Relaxed structures from a DFT study of S on P's site next to interstitial H in InP (F-43m)

They can include metastable forms, forms that only their symmetry keeps from distorting, and reference structures, such as a clean host or a free molecule. Many lattices were held, and may come from another functional. Learned potentials proposed many of the starting structures, and made any amorphous part.

A supercell with the defect (1 H, 108 In, 107 P and 1 S atoms), relaxed in r2SCAN:
217
Lattice="0 0 17.7201 0 17.7203 0 -17.7203 0 0" pbc="T T T"
In -5.901 0 0
In -0.002 -0.001 0.002
In -8.858 2.949 0.003
In -14.769 2.953 0.003
In -2.958 2.955 0
In -11.821 5.906 0
In -5.903 5.906 0.004
In -14.764 8.864 0.001
In -8.86 8.862 0.002
In -11.814 11.812 0.001
In -0.001 11.818 0.001
In -14.766 14.764 0.003
In -2.954 14.764 -0.001
In -11.816 17.718 0.003
P -16.244 1.476 1.479
P -10.338 1.474 1.476
P -4.431 1.479 1.478
P -13.293 4.428 1.477
P -7.379 4.421 1.471
P -1.471 4.428 1.47
P -16.244 7.385 1.47
P -10.347 7.386 1.47
P -4.419 7.384 1.469
P -13.287 10.336 1.478
P -7.383 10.347 1.47
P -1.476 10.338 1.476
P -16.242 13.289 1.478
P -10.338 13.296 1.472
P -4.428 13.29 1.478
P -13.29 16.242 1.48
P -7.382 16.242 1.47
P -1.478 16.243 1.478
In -14.774 5.908 2.946
In -8.858 5.909 2.931
In -5.903 8.862 2.937
In -8.859 17.712 2.947
In -2.953 0.005 2.953
In -11.813 2.953 2.95
In -5.894 2.965 2.962
In 0 2.955 2.958
In -2.951 5.899 2.951
In -17.715 8.864 2.95
In -11.805 8.87 2.964
In -14.762 11.815 2.951
In -8.867 11.816 2.954
In -2.956 11.809 2.956
In -11.812 14.768 2.957
In -5.906 14.77 2.95
In 0.001 14.764 2.953
In -14.765 17.718 2.956
P -13.289 1.479 4.431
P -7.38 1.466 4.414
P -1.478 1.48 4.431
P -16.237 4.429 4.435
P -10.336 4.432 4.418
P -4.437 4.453 4.436
P -13.301 7.384 4.417
P -7.383 7.381 4.385
P -1.47 7.384 4.418
P -16.24 10.341 4.427
P -10.314 10.328 4.437
P -4.433 10.336 4.433
P -13.287 13.29 4.431
P -7.383 13.296 4.423
P -1.478 13.291 4.428
P -16.243 16.242 4.429
P -4.428 16.244 4.428
P -10.339 16.251 4.436
In -11.821 0.001 5.913
In -5.904 0.003 5.904
In 0 0 5.901
In -14.766 2.947 5.913
In -8.876 2.927 5.879
In -2.963 2.966 5.893
In -11.84 5.889 5.882
In -5.939 5.943 5.938
In -0.005 5.906 5.902
In -8.823 8.825 5.939
In -14.764 8.864 5.904
In -2.937 8.862 5.903
In -17.716 11.819 5.903
In -11.802 11.803 5.893
In -5.907 11.825 5.907
In -14.766 14.767 5.903
In -8.862 14.764 5.903
In -2.95 14.77 5.906
P -7.349 4.318 7.348
P -16.244 1.473 7.384
P -10.341 1.482 7.4
P -4.414 1.466 7.38
P -13.288 4.428 7.399
P -1.472 4.422 7.379
P -16.245 7.385 7.38
P -10.448 7.417 7.351
H -7.361 7.406 7.359
P -4.386 7.383 7.383
P -1.47 10.347 7.383
P -13.301 10.353 7.38
P -7.386 10.378 7.387
P -16.245 13.298 7.381
P -10.347 13.296 7.379
P -4.423 13.297 7.383
P -13.295 16.243 7.385
P -7.381 16.243 7.381
P -1.47 16.242 7.381
In -8.461 6.305 8.46
In -5.936 8.828 8.824
In -14.766 0.001 8.857
In -11.829 2.943 8.869
In -5.879 2.928 8.875
In -0.004 2.95 8.857
In -14.78 5.907 8.86
In -2.932 5.91 8.857
In -11.842 8.886 8.876
In -0.002 8.863 8.861
In -14.774 11.823 8.857
In -8.858 11.837 8.859
In -2.953 11.818 8.867
In -17.716 14.77 8.86
In -11.82 14.764 8.858
In -5.903 14.764 8.862
In -8.86 17.711 8.86
In -2.947 17.712 8.859
P -7.399 1.482 10.341
P -1.476 1.474 10.337
P -16.25 4.428 10.338
P -4.419 4.432 10.336
S -10.309 4.458 10.309
P -13.286 7.365 10.34
P -1.47 7.387 10.347
P -16.237 10.334 10.339
P -10.335 10.347 10.335
P -4.435 10.331 10.315
P -13.293 13.291 10.339
P -7.379 13.296 10.347
P -1.471 13.297 10.339
P -16.241 16.248 10.34
P -10.338 16.239 10.338
P -4.435 16.251 10.339
P -13.291 1.479 10.354
P -7.35 7.419 10.446
In -5.914 0.001 11.821
In -0.004 -0.002 11.816
In -8.87 2.943 11.827
In -14.786 2.95 11.818
In -2.95 2.953 11.813
In -11.828 5.895 11.827
In -5.883 5.891 11.838
In 0 5.906 11.82
In -14.764 8.853 11.82
In -8.876 8.886 11.84
In -2.964 8.87 11.805
In -11.813 11.816 11.812
In -5.894 11.805 11.802
In -0.001 11.812 11.815
In -14.77 14.766 11.815
In -8.858 14.764 11.82
In -2.957 14.768 11.813
In -11.817 17.707 11.817
P -16.249 1.471 13.296
P -10.353 1.478 13.292
P -4.432 1.479 13.288
P -13.291 4.413 13.291
P -7.399 4.428 13.286
P -1.478 4.428 13.293
P -16.243 7.382 13.294
P -10.34 7.365 13.285
P -4.417 7.385 13.301
P -13.288 10.337 13.288
P -1.478 10.336 13.287
P -7.38 10.353 13.3
P -16.243 13.288 13.291
P -10.339 13.291 13.293
P -4.431 13.29 13.288
P -13.295 16.239 13.295
P -7.385 16.243 13.294
P -1.479 16.242 13.291
In -8.857 -0.001 14.767
In -2.957 -0.002 14.765
In -5.914 2.948 14.765
In -11.818 2.95 14.784
In -0.003 2.953 14.769
In -14.767 5.909 14.767
In -8.861 5.906 14.778
In -2.947 5.908 14.773
In -11.819 8.853 14.763
In -5.904 8.864 14.764
In -0.001 8.864 14.764
In -14.768 11.811 14.768
In -8.858 11.822 14.773
In -2.951 11.815 14.763
In -11.815 14.766 14.77
In -5.903 14.766 14.766
In -0.003 14.764 14.766
In -14.77 17.717 14.77
P -13.296 1.471 16.249
P -7.384 1.473 16.244
P -1.48 1.476 16.244
P -16.239 4.427 16.239
P -10.339 4.427 16.25
P -4.435 4.429 16.236
P -13.294 7.382 16.242
P -7.381 7.384 16.244
P -1.47 7.385 16.243
P -16.244 10.337 16.245
P -10.339 10.333 16.237
P -4.427 10.341 16.24
P -13.291 13.288 16.243
P -7.381 13.298 16.244
P -1.477 13.289 16.243
P -16.245 16.24 16.245
P -10.339 16.248 16.241
P -4.429 16.242 16.243
In -17.716 5.906 17.716
In -2.951 8.864 17.715
In -5.903 11.819 17.715
In -8.86 14.769 17.716
